Computed values

r2SCAN+U run on monoclinic Na2Co2B12O21 in C2/c finished: electric field gradient V_zz at Na = -0.79 ×10²¹ V/m², EFG asymmetry parameter η at the Na site = 0.57, magnitude of the Na quadrupole coupling constant = 1.98 MHz, highest ν_NQR(Na) = 1.04 MHz, electric field gradient V_zz at Co = 12.2 ×10²¹ V/m², EFG asymmetry parameter η at the Co site = 0.15
r²SCAN run on orthorhombic PrFeSi2 in Cmcm finished: Pr 5d PDOS per atom integrated over occupied states = 2.4, praseodymium 5d band centre (filled states only, Fermi level at zero) = -2.65 eV, Fe 3d PDOS per atom integrated over occupied states = 6.8, iron 3d band centre (filled states only, Fermi level at zero) = -2.36 eV, Si 3p PDOS per atom integrated over occupied states = 2.9, silicon 3p band centre (filled states only, Fermi level at zero) = -3.48 eV
r2SCAN+rVV10 run on monoclinic OsSe2Br12 in C2/m finished: hole effective mass m_h* at 2° from [100] = 4.0 mₑ, hole effective mass along [010] = 8.6 mₑ
r2SCAN+rVV10 run on monoclinic CuCd3Br8 in C2/m finished: m_e* along b = 34 mₑ, electron effective mass at 2° from the c axis = 35 mₑ
HSE run on M'-type thulium tantalate (remark: 4f levels left out) finished: theoretical band gap E_g = 5.72 eV
r²SCAN run on triclinic V2Ni5Ir2 in P-1 finished: volume per atom = 11.9 Å³ per atom
r²SCAN run on monoclinic Mg2Ir2Ge in C2/c finished: minimum Ir–Ge interatomic distance = 2.39 Å, minimum Mg–Ir interatomic distance = 2.73 Å
r2SCAN+U run on natrochalcite-type NaNi2Mo2O10H3 finished: average Bader volume of Na = 8.6 Å³, average Bader volume of Ni = 8.9 Å³, average Bader volume of Mo = 10.5 Å³, average Bader volume of O = 14.6 Å³, average Bader volume of H = 1.5 Å³
r²SCAN run on Zr4AuGaN2 in P-6m2 finished: PDOS(E_F) of zirconium 4d orbitals per eV per atom of Zr = 0.60, PDOS(E_F) of gold 5d orbitals per eV per atom of Au = 0.11, PDOS(E_F) of gallium 4s orbitals per eV per atom of Ga = 0.010, PDOS(E_F) of gallium 4p orbitals per eV per atom of Ga = 0.16, PDOS(E_F) of nitrogen 2p orbitals per eV per atom of N = 0.077
r2SCAN+U run on monoclinic SrVSi2O6 in C2/c finished: ∂E_g/∂p = 3.5 meV/GPa, theoretical volumetric deformation potential of the energy gap = -0.43 eV, theoretical derivative of the smallest direct gap with respect to ln V = -0.53 eV, logarithmic volume derivative of the magnetic moment = 0.11, incompressibility K = 123 GPa
r2SCAN+U run on cubic PbMnF6 in Fm-3m finished: electron density-of-states effective mass = 18 mₑ, effective density of states at the conduction band edge at room temperature = 1.9e+21 cm^-3, separation between the lowest conduction band and the next one of the same spin = 0.00 eV, hole mass = 0.56 mₑ, m_h* (DOS) = 1.4 mₑ, effective density of states in the valence band at room temperature = 4.3e+19 cm^-3
r²SCAN run on MnPt8 in I4/mmm finished: magnetisation μ_0M = 0.48 T, spin polarization of the density of states at the Fermi level = 12 %
r²SCAN run on suolunite (Ca2Si2O5(OH)2·H2O) finished: average Bader volume of Ca = 11.9 Å³, average Bader volume of H = 1.5 Å³, average Bader volume of Si = 2.8 Å³, average Bader volume of O = 16.1 Å³
r2SCAN+rVV10 shifted to the HSE06 gap run on triclinic C22H10O4 in P-1 finished: zero-frequency electronic refractive index = 1.99, electronic contribution to the dielectric constant = 3.95, optical constant n at 589 nm = 2.13, birefringence Δn at long wavelengths = 0.650, birefringence value (Δn) at λ = 589 nm = 0.808, direct optical absorption onset E_onset at 1 μm⁻¹ = 2.80 eV
r²SCAN run on triclinic KLi4NbO5 in P-1 finished: elastic modulus c11 = 207 GPa, elastic modulus c12 = 48.2 GPa, elastic modulus c13 = 45.7 GPa, elastic modulus c22 = 151 GPa, elastic modulus c23 = 30.0 GPa, elastic modulus c33 = 112 GPa
r2SCAN+rVV10 shifted to the HSE06 gap run on AuI3 in P-1 finished: zero-frequency electronic refractive index = 3.57, electronic contribution to the dielectric constant = 12.8, optical constant n at 589 nm = 2.36, birefringence Δn at long wavelengths = 2.491, birefringence value (Δn) at λ = 589 nm = 0.797, direct optical absorption onset E_onset at 1 μm⁻¹ = 1.03 eV
r2SCAN+U+rVV10 run on Pb3MnBr6Cl2 in C2/m finished: total magnetic moment per atom = 0.00 μ_B/atom
r2SCAN+rVV10 run on monoclinic GeO2N in P2/m finished: electric field gradient V_zz at Ge = -8.62 ×10²¹ V/m², EFG asymmetry parameter η at the Ge site = 0.56, magnitude of the Ge quadrupole coupling constant = 40.9 MHz, highest ν_NQR(Ge) = 6.63 MHz, electric field gradient V_zz at N = -11.4 ×10²¹ V/m², EFG asymmetry parameter η at the N site = 0.03
HSE run on orthorhombic YAgHfS4 in Imma finished: theoretical E_g^dir = 1.66 eV, theoretical band gap with SOC = 1.66 eV, theoretical E_g^dir (with SOC) = 1.66 eV
r²SCAN run on monoclinic Mg8PtZn2 in C2/m finished: elastic modulus c11 = 90.0 GPa, elastic modulus c12 = 17.5 GPa, elastic modulus c13 = 30.4 GPa, elastic modulus c22 = 109 GPa, elastic modulus c23 = 36.1 GPa, elastic modulus c33 = 102 GPa
r²SCAN run on ScMgSn in I4/mmm finished: heat of formation = -0.53 eV atom⁻¹
r²SCAN run on MnCo2NiN in P4/mmm finished: electric field gradient V_zz at Mn = -4.74 ×10²¹ V/m², EFG asymmetry parameter η at the Mn site = 0.00, magnitude of the Mn quadrupole coupling constant = 37.8 MHz, highest ν_NQR(Mn) = 11.4 MHz, electric field gradient V_zz at Co = 1.81 ×10²¹ V/m², EFG asymmetry parameter η at the Co site = 0.45
r2SCAN+rVV10 run on tetragonal CsAgBr2 in P4/nmm finished: mean net atomic charge of Cs from Bader analysis = 0.85 e, mean net atomic charge of Ag from Bader analysis = 0.45 e, mean net atomic charge of Br from Bader analysis = -0.65 e
r²SCAN run on tetragonal YBiCu2O2S2 in P4mm finished: volume per atom = 15.6 Å³ per atom